Calculated properties

EAM (force field) run on Ta₅Mo₃(010) surface [C2/m], 8.0 Å thin film finished: E_surf = 2.47 J/m²